Calculated properties

cobalt disilicide, {100}-microfaceted close-packed step (A step) on the (111) surface, fluorite structure, unreconstructed, terrace ending in a whole Si-Co-Si layer, one layer high, from the vicinal (223) surface with terraces 15.2 Å wide, second lowest-energy edge termination in PBEsol at midway chemical potentials, whose least coordinated atom is Si with 5 neighbours, stoichiometric, for the Si atom with 5 neighbours within 2.76 Å by DFT (PBEsol) -> displacement u⊥ from the bulk lattice site (normal to the vicinal plane, positive outwards) -0.08 Å, mean bond-length relaxation (d − d_bulk)/d_bulk -2.3 %
gas-phase reaction CoBr2 → CoBr + Br by a collision-limit estimate on ωB97M-V//PBE0-D3(BJ) (remark: not checked against measurements; unsure, as CCSD(T) disagrees) -> common logarithm of an upper bound on the high-pressure-limit rate constant in s⁻¹ at 200 °C -21.0, common logarithm of an upper bound on the high-pressure-limit rate constant in s⁻¹ at 300 °C -14.5, common logarithm of an upper bound on the high-pressure-limit rate constant in s⁻¹ at 400 °C -9.9
pristine ruthenium (0001) substrate, C atom (in C8H10O2Ru; bonded to 3 H and C; one of 2 alike) of the adsorbed product of the step Ru(dmbd)(CO)3 → Ru(dmbd)(CO)2* + CO* (dmbd = 2,3-dimethylbutadiene), coverage 0.99 per nm² by r²SCAN on r²SCAN+rVV10 geometries (remark: the product may have lower forms; a charge-transfer final state, so the main line may lie higher) -> Q_Bader of C (final state, incl. core-hole charge) -1.14 e, adsorbate's uptake of Bader electrons in response to core ionisation (overstates the charge transfer) 0.79
OH adsorbed on bare β-Mo2N(001), coverage 0.69 per nm², intact by vdW-DF2 (remark: the same calculation in r2SCAN+rVV10 missed its lab check; the surface is metastable, as it has a lower form) -> E_ads (negative for stable adsorption) -3.83 eV
4H-SiC in P63mc, Al on Si's site next to interstitial H, in its lowest form at each charge by r2SCAN meta-GGA (remark: the pair may not be bound; not checked against measurements) -> lowest eigenvalue of the elastic dipole tensor in charge state -2, with the Fermi level at the VBM (positive for lattice expansion) 5.2 eV, median eigenvalue of Pij for q = -2 and EF = Ev (positive = lattice expansion) 6.1 eV, most positive principal value of the elastic dipole tensor for charge state -2, Fermi level pinned at the VBM (positive for an expansive defect) 16.6 eV
Ni_Si defect 3.0 Å beneath the Co/Si-terminated (100) surface of CoSi by rev-vdW-DF2 -> vertical position of Ni above the clean surface's outermost atoms -2.99 Å, displacement Δr of Ni from its nominal lattice site 0.02 Å, r(Ni–nearest Co) 2.41 Å, r(Ni–nearest Si) 2.57 Å, Bader effective charge of Ni -0.09 e, maximum host-atom displacement 0.18 Å
adlayer of Cp on Si-terminated NbSi₂(10-12), 2.05 nm² cell by r²SCAN+rVV10//rev-vdW-DF2 (remark: not checked against measurements) -> average formation energy per adsorbate with respect to CH₄ and H₂ gases, 0.5 adsorbates/nm² 5.71 eV, average formation energy per adsorbate with respect to CH₄ and H₂ gases, 1.0 adsorbates/nm² 5.73 eV, average formation energy per adsorbate with respect to CH₄ and H₂ gases, 1.5 adsorbates/nm² 5.88 eV, average formation energy per adsorbate with respect to CH₄ and H₂ gases, 2.0 adsorbates/nm² 5.94 eV, average formation energy per adsorbate with respect to CH₄ and H₂ gases, 2.4 adsorbates/nm² 6.02 eV, average formation energy per adsorbate with respect to CH₄ and H₂ gases, 3.4 adsorbates/nm² 6.11 eV
gaseous BCl2(OiPr), name: dichloro(isopropoxy)borane by binary-encounter-Bethe (BEB) theory on Hartree-Fock orbitals with an ωB97M-V threshold (remark: not checked against measurements) -> total EI cross section (12 eV) 0.0956 Å², total EI cross section (15 eV) 1.17 Å², total EI cross section (20 eV) 4.64 Å², total EI cross section (30 eV) 10.1 Å², total EI cross section (50 eV) 14.9 Å², total EI cross section (70 eV) 16.1 Å²
magnesium oxide in No. 225, in shear on (111) along [-1-12], other stresses relaxed by r2SCAN meta-GGA (remark: not checked against measurements; approximate; only a few wavevectors were tested) -> true stress at the onset of the first instability (soft phonon mode) 14.2 GPa, shear strain (engineering) at the first loss of stability 15.3 %
the asymmetric 56° grain boundary (1 0 2)/(-4 3 -2) in MnP-type NiSi by DFT (PBEsol) (remark: not checked against measurements; a lower structure may exist) -> grain boundary energy (γgb) 1.13 J m-2
reaction MoH2Cp2* + O* → MoH2(cyclo[CCHCHCHCH])(Cp)* + OH* on Mo(111) by rev-vdW-DF2 (remark: this method puts whole depositions too far uphill) -> surface reaction energy ΔE, each adsorbate in its own cell -1.22 eV
surface decomposition of SiH₂OH* to SiHOH* + H* on the Si termination of tetragonal-phase WSi₂(112) by harmonic transition-state theory on RPBE//rev-vdW-DF2 -> log₁₀ of the forward rate constant kf (s⁻¹) at 200 °C 8.7, log₁₀ of the forward rate constant kf (s⁻¹) at 300 °C 9.6, log₁₀ of the forward rate constant kf (s⁻¹) at 400 °C 10.1, 300 °C reverse rate constant per site at unit coverages, log10(k/s⁻¹) 5.4